8-layer stack of BN in Ab Bc Ca Ab Bc Ca Ab Bc stacking, sites lettered from the bottom, anions in capitals
functional: HSE06 on r2SCAN+rVV10 geometries
remark: not checked against measurements
layer 3 character of the conduction-band minimum (bottom layer = 1): 1 %
layer 4 character of the conduction-band minimum (bottom layer = 1): 3 %
layer 5 character of the conduction-band minimum (bottom layer = 1): 10 %
layer 6 character of the conduction-band minimum (bottom layer = 1): 24 %
layer 7 character of the conduction-band minimum (bottom layer = 1): 37 %
layer 8 character of the conduction-band minimum (bottom layer = 1): 26 %